GGA-PBEsol predicts that diffusion of the Al self-interstitial along the Σ7 (321)[-111] symmetric tilt grain boundary in CsCl-type RuAl (remark: not checked against measurements; the defect's lowest form includes an antisite, and might come apart) has an E_seg relative to the same defect in bulk RuAl (negative = bound) of -4.23 eV.